DFT results

K₂PdF₅ (P4/mmm, #123); r2SCAN+rVV10; lead of parallel spins over the best other order -39 meV per magnetic atom